Simulation summary

Experiment gives AgInTe2 (chalcopyrite, I-42d) a band gap of 0.96 eV. When AgInTe2 [Amm2, no. 38] is calculated with r2SCAN, the computed band gap is 0.00 eV. We ran HSE06 on Y3NbO7 [Cmcm, no. 63] and found that its longest distance from Nb to its first shell of neighbours is 1.966 Å. When Cu2MgCl4 [Aem2, no. 39] is calculated with PET-OMat-S+D3(BJ) (machine-learned potential), the volume is 21.3 Å³ per atom. We ran r2SCAN on HfZr2N3 [P21/m, no. 11] and found that its volume is 11.9 Å³ per atom. When BaHOBr [P63mc, no. 186] is calculated with HSE06 (remark: doubtful: it includes the strain energy of another functional's geometry), the energy of formation is -2.17 eV per atom. We ran HSE06 on NaCdBr3 [R-3, no. 148] and found that its computed band gap is 4.22 eV. We ran GLLB-SC on SnPt3S8 [C2/m] and found that its hole mass (harmonic mean over directions) is 1.308 m_e. We ran Stillinger-Weber (force field) on Cd2Hg2ZnSe5 [I-4m2, no. 119] (ε_[001] = +1%, uniaxial) and found that its volume is 26.9 Å³ per atom. When GaAlSb2 [P-4m2, no. 115] (22% unlike-species pairs, P-4m2 ordering) is calculated with r2SCANh, the computed band gap is 1.38 eV. When BaCo3Cu2 [P6/mmm, no. 191] is calculated with PBEsol (remark: without LO-TO splitting), the top optical phonon is 268 cm⁻¹. When Rb2VCl2Br4 [I4/mmm, no. 139] (120° spiral magnetic order) is calculated with PBEsol, the net moment is 0.00 μB per atom. When Fe2AgMg3 [P4/mmm, no. 123] is calculated with PBEsol+DMFT, the largest lasting moment of a d shell in the paramagnet is 2.095 μB and the largest instantaneous moment of a d shell is 2.405 μB. When HfMoTa2Si4 [Pmmm] is calculated with rMS-RPBEl, the computed band gap is 0.00 eV. When La2PdCuO6 [R-3, no. 148] (+1% biaxial strain parallel to (0001)) is calculated with WC, the density of states within about 0.2 eV of the Fermi level is 0.500 states/eV per atom. We ran GFN1-xTB (tight binding) on CoPtNi2Si4 [Pm, no. 6] (ε_[100] = -2%, uniaxial) (remark: doubtful: it relaxed to a cell whose proportions differ from the given one's by over 8%) and found that its energy relative to the unstrained cell is 2.068 meV/atom and its uniaxial stress, positive in tension is -2.402 GPa. We ran PBEsol on ZrPdAuTl [F-43m] and found that its computed band gap is 0.00 eV. When Pt2NiSi3 [R3m, no. 160] (-2% biaxial strain parallel to (11-20)) is calculated with r2SCAN, the density of states within about 0.2 eV of the Fermi level is 0.392 states/eV per atom, the energy relative to the unstrained cell is 6.638 meV/atom and the mean in-plane stress, positive in tension is -3.554 GPa. We ran HISS on YGaSnSi [P4/mmm, no. 123] (+1% biaxial strain parallel to (110)) and found that its volume is 21.2 Å³ per atom. When ScMnPb [P4/nmm] is calculated with SevenNet-l3i5 (machine-learned potential), the lowest optical phonon at the zone centre (negative if imaginary) is 45.95 cm⁻¹. We ran PBEsol+D3(BJ) on C4H8N2O2Se [P-1] (-0.5% biaxial strain in the (010) plane) (remark: doubtful) and found that its mean electron mass is 4.32 electron masses. We ran PBEsol on Sc3HfCo4 [Pmmm, no. 47] (AFM stacking of FM (100) layers) and found that its density of states within about 0.4 eV of the Fermi level is 0.667 states/eV per atom, its largest spin moment on one atom is 0.194 μB and its energy relative to the ferromagnetic start is 5.74 meV per Co atom. When Cd2Hg2S3Se [Pm, no. 6] is calculated with r2SCAN, the mean electron mass is 0.05 electron masses. We ran PBEsol+DMFT on Fe3Ni5 [R-3m, no. 166] (under an applied pressure of 2.5 GPa) and found that its largest lasting moment of a d shell in the paramagnet is 2.018 μB and its largest instantaneous moment of a d shell is 2.477 μB. When PbHgSSe [R-3m, no. 166] is calculated with r2SCAN, the energy of formation is -0.37 eV per atom. We ran r2SCAN on La2Zr2SiO9 [C2/m] and found that its volume is 13.8 Å³ per atom. When C6H6N2O2Se [P-1] is calculated with r2SCAN+rVV10, the energy of formation is -0.16 eV per atom. We ran r2SCAN+rVV10 on ReTe2Cl12 [P-1, no. 2] (ε_[001] = -2.4%, uniaxial) and found that its largest spin moment on one atom is 2.393 μB, its energy relative to the unstrained cell is 1.576 meV/atom and its uniaxial stress, positive in tension is -0.674 GPa. When ZrMo2Se8 [P-3m1, no. 164] is calculated with HSEsol, the computed band gap is 0.56 eV. We ran r2SCAN0 on BaSrAgBi [F-43m, no. 216] (-2% biaxial strain parallel to (111)) and found that its energy relative to the unstrained cell is 5.948 meV/atom and its mean in-plane stress, positive in tension is -1.224 GPa. In the lab, unstrained SiC (α, P63mc) shows an electron mass of 0.6 m_e (averaged effective mass). We ran mBJ on 8H-SiC [P63mc] (-0.8% biaxial strain in the (11-20) plane) and found that its mean electron mass is 0.42 electron masses. We ran PBEsol on SrCuOF [P4/nmm] and found that its density is 5.804 g/cm³, its mean distance to the nearest neighbour is 2.302 Å, its lattice constant a is 3.605 Å, its lattice constant c is 8.197 Å and its mean distance from the O site to its 4 nearest neighbours is 2.212 Å. We ran r2SCAN on Ti2RuNi2Si5 [I4mm, no. 107] (69% unlike-species pairs, I4mm ordering) and found that its density is 5.946 g/cm³, its mean distance to the nearest neighbour is 2.456 Å, its lattice constant a is 3.831 Å and its lattice constant c is 34.60 Å.